Computed values

Calculations on NiW₃ (Pm3̄m, no. 221) with MACE-MPA-0 (machine-learned potential) yield a longitudinal speed of sound in a polycrystal of 4.716 km/s, a transverse speed of sound in a polycrystal of 2.073 km/s and an elastic Debye temperature of 285.0 K. Calculations on Al₂ScLaO₆ (Fm3̄m, no. 225) with SevenNet-l3i5 (machine-learned potential) yield a longitudinal speed of sound in a polycrystal of 8.193 km/s, a transverse speed of sound in a polycrystal of 4.629 km/s and an elastic Debye temperature of 701.7 K. Calculations on Al₂Hf (Fd3̄m, no. 227) with PET-OMat-S (machine-learned potential) yield a longitudinal speed of sound in a polycrystal of 5.588 km/s, a transverse speed of sound in a polycrystal of 3.370 km/s and an elastic Debye temperature of 428.6 K. Calculations on LaB6 (Pm-3m) with MACE-MPA-0 (machine-learned potential) yield a longitudinal speed of sound in a polycrystal of 8.569 km/s, a transverse speed of sound in a polycrystal of 4.738 km/s and an elastic Debye temperature of 719.9 K. Experimentally, it has a Debye temperature of 885 K. With PET-OMat-S (machine-learned potential), we obtain for HfC (Fm-3m) (on the lattice of NbC) a longitudinal speed of sound in a polycrystal of 6.774 km/s, a transverse speed of sound in a polycrystal of 3.986 km/s and an elastic Debye temperature of 584.0 K. Measurements on unstrained HfC (Fm-3m) find a Debye temperature of 549 K (calorimetric, per gram-atom of alloy, low-temperature heat capacity). With MACE-MPA-0 (machine-learned potential), we obtain for L12 Co₃Nb (Pm3̄m, no. 221) a longitudinal speed of sound in a polycrystal of 6.411 km/s, a transverse speed of sound in a polycrystal of 3.414 km/s and an elastic Debye temperature of 493.8 K. With PET-OMAD-S (machine-learned potential), we obtain for AlAgK₂Cl₆ (Fm3̄m, no. 225) a longitudinal speed of sound in a polycrystal of 4.100 km/s, a transverse speed of sound in a polycrystal of 1.951 km/s and an elastic Debye temperature of 224.9 K. Calculations on AlRh (Pm3̄m, no. 221) (in the CoAl lattice) with MACE-MPA-0 (machine-learned potential) yield a longitudinal speed of sound in a polycrystal of 8.201 km/s, a transverse speed of sound in a polycrystal of 4.487 km/s and an elastic Debye temperature of 658.4 K.